Simulation summary

compound	method	remark	activation energy difference relative to bulk diffusion, along the easiest direction [eV]	difference between grain-boundary and bulk activation energies plus segregation energy (lowest-barrier direction) [eV]
P diffusion along the (21-31) twin boundary in hcp Ru	PBEsol	the same calculation in r2SCAN missed its lab check; may depend on the cell's width	-2.38	-4.39